Crystal  Case  Theory  Remark  Frequency ν of the softer of the two F vibrations perpendicular to the diffusion path, host held fixed [cm-1]  Vibrational wavenumber of F in the frozen host (upper of two modes normal to the path) [cm-1]
transition state for F diffusion into Ru(10-11)  1.5 fluorine atoms nm⁻², on the path linking the energetically preferred shallow (≤ 2.15 Å) and deeper (2.15–4.3 Å) subsurface positions  rev-vdW-DF2  the saddle leads to a state with a displaced host atom  396  429